Computed values

Pd3Cu3Zn2Al4 [P-3m1, #164], (11-20) facet by r²SCAN => work function Φ 4.80 eV
NbPtAl [Imma, #74], (103) facet by r²SCAN => work function Φ 4.38 eV
HfTa2C2 [P-3m1, #164], (01-13) facet by r²SCAN => work function Φ 3.85 eV
SmNi4Si [Cmmm, #65], (130) facet, no spin by r²SCAN => work function Φ 4.16 eV
Sc5O7 [C2/m], (31-1) surface by r²SCAN => work function Φ 1.36 eV
Ba3Zr2O6 [I4/mmm], (001) surface by r²SCAN => work function Φ 2.03 eV
SrY4O6 [Cmcm, #63], (013) facet by r²SCAN => work function Φ 3.25 eV
BaPdPtTlIn [P4/nmm, #129], (112) facet by r²SCAN => work function Φ 3.49 eV
BaScSbS [P4/nmm], (001) surface by r²SCAN+rVV10 => work function Φ 1.43 eV
LaNi2Si2 [I4/mmm, #139], (105) facet, no spin by r²SCAN => work function Φ 3.46 eV
La9Pt26B10 [I4/mmm, #139], (101) facet by r²SCAN => work function Φ 4.19 eV
Ti2Ir2PtZn [C2/m, #12], (310) facet by r²SCAN => work function Φ 4.64 eV
Hf3BO [Pnma, #62], (101) facet by r²SCAN => work function Φ 3.47 eV
V2W [I4/mmm], (102) surface by r²SCAN => work function Φ 4.50 eV
L10 silver antimony ditelluride, (201) facet by r²SCAN+rVV10 => work function Φ 4.83 eV
La2Pt6Si [R-3m, #166], (10-17) facet by LDA => work function Φ 4.81 eV